| Compound | Functional | Remark | Thermochemical threshold Eth(0 K) [eV] |
|---|---|---|---|
| the gas-phase dissociative electron attachment e⁻ + CuCl(PH3) → Cu(PH3)⁻ (as loosely held pieces) + Cl | r2SCAN-D4//ωB97X-D3(BJ) | not checked against measurements | 4.34 |
| gas-phase dissociative ionization e⁻ + GeMe2F → GeMeF⁺ + CH3 + 2 e⁻ | CCSD(T)//ωB97X-D3(BJ) | not checked against measurements | 10.73 |
| the gas-phase dissociative electron attachment e⁻ + WO(OH)2 → WO(OH) + OH⁻ | B2GP-PLYP-D3(BJ)//ωB97X-D3(BJ) | not checked against measurements | 3.67 |
| gas-phase electron-impact dissociative ionization e + AsO(OH) → AsO⁺ + OH + 2e | CCSD(T)//ωB97X-D3(BJ) | not checked against measurements | 12.21 |